La4AlPt3Ge4 in C2 | r2SCAN meta-GGA | density: 8.667 g/cm³ | mean distance to the nearest neighbour: 2.736 Å | lattice constant a: 6.101 Å | lattice constant b: 15.01 Å | lattice constant c: 6.104 Å | β of the conventional cell: 90.82 °
tetragonal AlNb2Ru3 in P4/mmm, No. 123 | r2SCAN meta-GGA | density: 9.543 g/cm³ | mean distance to the nearest neighbour: 2.676 Å | lattice constant a: 3.111 Å | lattice constant c: 9.279 Å | mean distance from the Al site to its 8 nearest neighbours: 2.653 Å